First-principles data

| Crystal | Space group | Method | Electron effective mass for density of states calculations [m_e] | 300 K effective density of conduction-band states N_C [cm⁻³] | E_CB2 − E_CB1 [eV] | Hole effective mass m_p* [m_e] | m_dh* [m_e] | Effective density of states in the valence band at 300 K [cm⁻³] |
|---|---|---|---|---|---|---|---|---|
| RbPd2S3 | R-3m, #166 | r2SCAN | 1.2 | 3.4e+19 | 0.46 | 3.0 | 9.6 | 7.5e+20 |
| CsHo(SeO4)2 | P-3, #147 | r2SCAN | 0.61 | 1.2e+19 | 1.14 | 9.8 | 17 | 1.7e+21 |